ordered Ta1.5Nb0.5CN (P-6m2), neutral tantalum antisite on the niobium site, 32-atom simulation cell by r²SCAN => density of electronic states g(E) within roughly 0.4 eV on either side of the Fermi level 0.491 states/eV per atom
CuGeSr (P63/mmc), neutral strontium self-interstitial, 24-atom simulation cell by r2SCAN+SOC => density of electronic states g(E) within roughly 0.4 eV on either side of the Fermi level 0.404 states/eV per atom